Calculated properties

Calculations on a Zr atom (bonded to 1 H at 2.01 Å and 7 O at 2.08 to 2.48 Å; bonded to the added H; 4.9 Å into the amorphous ZrO2 from the interface) at interstitial H (charge -1; 5.2 Å into the amorphous ZrO2 from the interface) in a stack of amorphous ZrO2 on amorphous Al2O3 with r²SCAN ΔSCF on HSE06 geometries (remark: atoms' shifts narrowly missed their lab check; one small model of the interface; includes a wider rearrangement of the stack) yield a core-level shift (CLS) of Zr 3d from its mean binding energy inside the pristine (defect-free) amorphous ZrO2 of -0.45 eV.